First-principles data

Compound, Symmetry, System, Theory, Remark, Result
IrRuLaB2, F222, -, r2SCAN, -, rigidity modulus 65 GPa; elastic modulus 174 GPa
BiInLaSb (111) surface, C2/m, -, r2SCAN+rVV10, perhaps lowered by a distortion, specific surface energy 0.74 J/m²
KSbS2, Cc, -, DD-r2SCANH with spin-orbit coupling, -, "DD-r²SCANH direct–fundamental gap difference E_g,dir − E_g 0.00 eV"
BeTbGe, P6_3/mmc, -, r2SCAN, -, mass per unit volume 7.38 g/cm3; energy relative to competing phases -64 meV per atom; density of states at the Fermi level 0.40 per eV per atom
Al2GeTe, P-4m2, -, r2SCAN, -, heat of formation -0.26 eV atom⁻¹
Cu2SiTe3 (011) surface, Pnma, -, r2SCAN, -, specific surface energy 0.28 J/m²
BaCrP2O7, P-1, -, r2SCAN+U, -, mass per unit volume 4.12 g/cm3; energy relative to competing phases 37 meV per atom
Ni2NbAl, Fm-3m, "(211) surface, no spin", r2SCAN, -, specific surface energy 2.35 J/m²
Ra2SiO4 (010) surface, Pnma, -, r2SCAN, -, specific surface energy 0.77 J/m²
Ti2Mn7O18, C2/m, -, r2SCAN+U, -, mass per unit volume 4.71 g/cm3; energy relative to competing phases 14 meV per atom
Fe3Co, P4/mmm, -, r2SCAN, -, computed band gap 0.00 eV
IrBaP, P2_13, -, r2SCAN+rVV10, -, net magnetization 0.00 μ_B/atom
KMg2ScS4, P-3m1, -, r2SCAN, -, heat of formation -1.82 eV atom⁻¹
ScRbO2, P6_3/mmc, -, r2SCAN+rVV10, -, computed band gap 3.98 eV
Cs2WO6Te, P2_1/m, -, HSE06, -, computed E_g^dir 3.90 eV; computed electronic band gap E_g with SOC included 3.89 eV; mass per unit volume 4.85 g/cm3; energy relative to competing phases 77 meV per atom
V3Nb2Ge, P6_3/mmc, -, linear response in r2SCAN, -, λ_e-ph 0.97